r²SCAN+rVV10 predicts that Zn2SnSbAsTe (P3m1) has a volume of 28.2 Å³ per atom.
r²SCAN+rVV10 gives Mn2CoS3 (C2) a largest site-resolved magnetic moment of 4.09 Bohr magnetons, a μ0M of 0.20 T and a FM stabilisation energy against the most favourable competing order of -234 meV per magnetic atom.